Calculations on Ca12N2P5 [C2/m] with r2SCAN+rVV10 yield a worst-axis ρ0λ of 167 ×10⁻¹⁶ Ω m² and a spin polarization of the current of 56 %.
With r2SCAN+rVV10, we obtain for C6H4BrNO3 [P21/c] a Vzz at the N nucleus of -2.45 ×10²¹ V/m², a η of the EFG at N of 0.47, a magnitude of the N quadrupole coupling constant of 1.21 MHz, a frequency of the uppermost N NQR line of 1.05 MHz, a Vzz at the Br nucleus of 80.3 ×10²¹ V/m² and a η of the EFG at Br of 0.12.
With DFT (r2SCAN), we obtain for TlYbS2 [R-3m] an average volume of thallium atoms by Bader partitioning of 29.0 Å^3, an average volume of ytterbium atoms by Bader partitioning of 14.6 Å^3 and an average volume of sulfur atoms by Bader partitioning of 28.8 Å^3.
With r2SCAN+rVV10, we obtain for BiNp2S6Tl3 [C2/m] a magnetic moment per atom of 0.00 μB/atom.
With r2SCAN+rVV10, we obtain for FrGeAt3 [R3m] a theoretical band gap of 0.69 eV.
Calculations on B2Ho [P6/mmm] with DFT (r2SCAN) yield a λ_dip (reflectance) of 410 nm and a reflectance at the dip minimum of 27 %.
Calculations on Sc6FeAl2 [P-62m] with DFT (r2SCAN) yield a volume per atom of 21.2 Å³/atom.
Calculations on C8H7O9Tb [P-1] with r2SCAN+rVV10 yield a volume per atom of 9.2 Å³/atom.